DFT results

With derived from HSE06, and from the study of self-trapping (r²SCAN, with the carrier's self-interaction removed), with any spin-orbit correction, we obtain for magnesium orthoborate in Pnnm, no. 58 a calculated band gap, with any spin-orbit shift, less the depth of the self-trapped hole's level of 4.91 eV.
Calculations on LaBiSb in P4/nmm with r²SCAN+rVV10 yield a magnetic moment of 0.0 μB per atom.
Calculations on Rb6AlSb3 in P21/m with r²SCAN+rVV10 yield a shear modulus of 8 GPa and a Young's modulus of 21 GPa.
Calculations on Li24AgNb7O32 in R3m, no. 160 with r²SCAN yield a bulk modulus of 101 GPa.
With r²SCAN, we obtain for the (112) surface of AgZnGaSe3 in Cm, no. 8 a surface energy of 0.4 J/m².
Calculations on Ag8Hg3Ge4RuTe8S8 in C2, no. 5 with HSE06 yield a calculated band gap of 0.5 eV.
Calculations on CoAl6Si2 in P-62m, no. 189 with r²SCAN yield a formation energy of -0.1 eV per atom.
With r²SCAN, we obtain for BaAlH5 in Pna2_1, no. 33 a formation energy of -0.4 eV per atom.
Calculations on the (001) surface of NaBaBO3 in C2/m, no. 12 with r²SCAN yield a surface energy of 0.6 J/m².
Calculations on the (010) surface of HgZn2S3 in Fdd2 with the study of adsorption in HSE06 (starting from r²SCAN's structures) yield an adsorption energy of H by HSE06 of 0.89 eV.
With harmonic phonons (r²SCAN+U+rVV10, with PBEsol+U's Born charges), we obtain for Mg4NiO4(OH)2 in R-3m, no. 166 a lowest optical phonon at Γ (negative if imaginary) by r2SCAN+U of 90 cm⁻¹, a highest phonon at Γ without the LO shift by r2SCAN+U of 3857 cm⁻¹, a lowest phonon among the waves that double the cell (negative if imaginary) by r2SCAN+U of -82 cm⁻¹, a most imaginary phonon (negative, or 0 if there is none) by r2SCAN+U of -174 cm⁻¹ and a top of the phonon spectrum by r2SCAN+U of 3868 cm⁻¹.
With r²SCAN+rVV10, we obtain for the (40-1) surface of PdRh2Nb4Te12 in C2/m, no. 12 a work function of 4.9 eV.
With r²SCAN, we obtain for the (010) surface of PtGe4 in Ccce, no. 68 a surface energy of 0.5 J/m².
Calculations on the (111) surface of fcc palladium with the study of adsorption in BEEF-vdW (on RPBE's structures) yield a spread of the adsorption energy of H over BEEF-vdW's ensemble of 0.10 eV, a spread of the adsorption energy of S over BEEF-vdW's ensemble of 0.23 eV and a spread of the adsorption energy of H less that of S over BEEF-vdW's ensemble of 0.15 eV.
Calculations on BaRu2O8 in C2/m, no. 12 with r²SCAN+U yield a largest atomic moment of 0.37 μB, a magnetisation of 0.00 T and a lead of parallel spins over the best other order of -6 meV per magnetic atom.
Calculations on the (301) surface of GdVO3 in Pnma with r²SCAN (remark: may be polar) yield a surface energy of 1.6 J/m².